Calculated properties

Compound & Method & Remark & Energy change of the surface reaction, each species adsorbed on its own [eV] \\
\hline
the reaction CH2C(CH2)OH* → CH2C(CH2)O* + H* on Cu(111) & r2SCAN+rVV10//rev-vdW-DF2 & not checked against measurements & -0.21 \\